With PBEsol ΔSCF on r2SCAN+rVV10 geometries, we obtain for a surface F atom (bonded to Hf; 0.5 Å below the adsorbate-free surface's top heavy atom) beside intact adsorbed MeSH on surface-fluorinated (-111)-oriented monoclinic HfO$_{2}$ (fluorine areal density 18.3 nm⁻²) (adsorbed at a surface density of 0.76 × 10¹⁴ per cm²) (remark: its lab check passed, but had no case like this; the surface is metastable, as it has a lower form; a bond of the surface opens) a core-level F 1s binding energy (from the vacuum level of the adsorbate-free surface, calibrated to one measured line) of 691.07 eV.